DFT results

Mg2RhSi (P63/mmc), (0001) surface, sites: 2; RPA, on RPBE's structures; adsorption energy of CO in the RPA -0.30 eV
(001) HfPt5In2 surface (I4/mmm, No. 139), sites: 2; RPA, on RPBE's structures; adsorption energy of CO in the RPA -0.04 eV
(110) Sc2HfTiIr4 surface (Immm, No. 71), sites: 2; RPA, on RPBE's structures; adsorption energy of CO in the RPA -1.60 eV
(001) Ni3GeSi5 surface (P4/nmm, No. 129); RPA, on RPBE's structures; adsorption energy of CO in the RPA -1.16 eV
(111) TiCuAl2 surface (P4/mmm, No. 123), sites: 2; RPA, on RPBE's structures; adsorption energy of CO in the RPA -1.19 eV
(0001) Ba2PdSi surface (R3m, No. 160); RPA, on RPBE's structures; adsorption energy of CO in the RPA -0.33 eV
(001) ZrNbGa4 surface (Cmcm, No. 63), sites: 2; RPA, on RPBE's structures; adsorption energy of CO in the RPA -1.38 eV
(0001) Hf3Zr9O4 surface (R32, No. 155); RPA, on RPBE's structures; adsorption energy of CO in the RPA -2.87 eV
(001) Rh3InAl2 surface (P4/mmm, No. 123), sites: 2; RPA, on RPBE's structures; adsorption energy of CO in the RPA -0.44 eV
(0001) Ti2CdN surface (P-3m1, No. 164), sites: 2; RPA, on RPBE's structures; adsorption energy of CO in the RPA -0.03 eV
Cu3TiTe4 (P-43m), (100) surface, sites: 2; RPA, on RPBE's structures (remark: relaxed again to a volume 14% larger than its try's); adsorption energy of CO in the RPA -0.94 eV
(100) Zr2IrAu3 surface (Amm2, No. 38), sites: 2; RPA, on RPBE's structures; adsorption energy of CO in the RPA -1.66 eV
Ru3Ga (P63/mmc), (0001) surface; RPA, on RPBE's structures; adsorption energy of CO in the RPA -1.58 eV
Ti2Zn5Al (I4/mmm), (101) surface, sites: 2; RPA, on RPBE's structures; adsorption energy of CO in the RPA -1.17 eV
Ti4GaN2 (Cmcm), (001) surface; RPA, on RPBE's structures; adsorption energy of CO in the RPA -1.91 eV
(10-11) BaAg5 surface (P6/mmm, No. 191), sites: 2; RPA, on RPBE's structures (remark: relaxed again to a volume 9% larger than its try's); adsorption energy of CO in the RPA -0.09 eV
(001) Rh6InAl4Sn surface (Amm2, No. 38); RPA, on RPBE's structures; adsorption energy of CO in the RPA -1.01 eV
TaNbC2 (R-3m), (10-14) surface, sites: 2; RPA, on RPBE's structures; adsorption energy of CO in the RPA -0.56 eV